Simulation summary

When cubic GaCu2Li (Fm-3m, no. 225) is calculated with DFT-r2SCAN, the ΔE_f is -0.19 eV/atom.

When CsCuZnS2 (I-4m2) is calculated with r²SCAN+rVV10, the magnetic moment per atom is 0.00 μB/atom.